Calculated properties

* BaCuAs in P2_13: revTPSS net magnetization 0.0 Bohr magnetons per atom
* Ba3AgTeO6Cl in P2_1/m: r2SCAN net magnetization 0.0 Bohr magnetons per atom
* δ′-Ti2N in I41/amd: r2SCAN net magnetization 0.0 Bohr magnetons per atom
* AgBi2Te4 in R-3m: r2SCAN+rVV10 net magnetization 0.0 Bohr magnetons per atom
* MgScZrN3 in C2/m: r2SCAN net magnetization 0.0 Bohr magnetons per atom
* CaSnN2 in R-3m: HSE06 net magnetization 0.0 Bohr magnetons per atom
* ordered Ga0.5Al0.5Te in P6_3mc: r2SCAN+rVV10 net magnetization 0.0 Bohr magnetons per atom
* LuAl2Te2S2 in R-3m: HSE06+D3 net magnetization 0.0 Bohr magnetons per atom
* AgSbTeO6 in P-31c: r2SCAN net magnetization 0.0 Bohr magnetons per atom
* barium copper tin selenide (BaCu2SnSe4) in Ama2: r2SCAN+rVV10 net magnetization 0.0 Bohr magnetons per atom
* PtTi13O28 in C2: r2SCAN+U net magnetization 0.0 Bohr magnetons per atom
* RbKCuVSe4 in P2/c: r2SCAN+rVV10 net magnetization 0.0 Bohr magnetons per atom
* Ti2V5W2Cd5 in P4/mmm: r2SCAN net magnetization 0.0 Bohr magnetons per atom
* MnAu5In in Cm: r2SCAN net magnetization 0.6 Bohr magnetons per atom
* NaMg15Hf15MoB64 in P6/mmm: PBEsol net magnetization 0.0 Bohr magnetons per atom
* CaBe8N6 in C2/m: r2SCAN net magnetization 0.0 Bohr magnetons per atom
* Sc5Hg2B8 in Immm: r2SCAN net magnetization 0.0 Bohr magnetons per atom
* LiHoTe2 in I4_1/amd: r2SCAN (remark: 4f moments left out) net magnetization 0.0 Bohr magnetons per atom
* Li4Zn5Ga2SiAs8 in P-42m: r2SCAN net magnetization 0.0 Bohr magnetons per atom
* iron(III) oxyfluoride (FeOF) in Pbam: r2SCAN+U net magnetization 0.0 Bohr magnetons per atom
* Sn(SO4)F2 in P2_1/c: r2SCAN+rVV10 net magnetization 0.0 Bohr magnetons per atom
* Lu2Pd in I4/mmm: r2SCAN net magnetization 0.0 Bohr magnetons per atom
* KAgMgSnO4 in P2_1/c: r2SCAN+rVV10 net magnetization 0.0 Bohr magnetons per atom
* PbAl4O8 in C2/m: r2SCAN net magnetization 0.0 Bohr magnetons per atom
* LaYO2(CN2) in P2_1/c: r2SCAN+rVV10 net magnetization 0.0 Bohr magnetons per atom
* Mo5N3 in P6_3/mmc: r2SCAN net magnetization 0.0 Bohr magnetons per atom
* Cs2ZnGeTe4 in I-42m: r2SCAN+rVV10 net magnetization 0.0 Bohr magnetons per atom
* ordered HgTe0.75S0.25 in P-4m2: r2SCAN+rVV10 net magnetization 0.0 Bohr magnetons per atom
* In3TiSe3S2 in P3: r2SCAN+rVV10 net magnetization 0.0 Bohr magnetons per atom
* Be2SnSiAs4 in Pc: r2SCAN+rVV10 net magnetization 0.0 Bohr magnetons per atom
* Cs2Ba4CuZn4Si29 in I-4: r2SCAN net magnetization 0.0 Bohr magnetons per atom
* LiCdAl3Si3O12 in P-3: r2SCAN net magnetization 0.0 Bohr magnetons per atom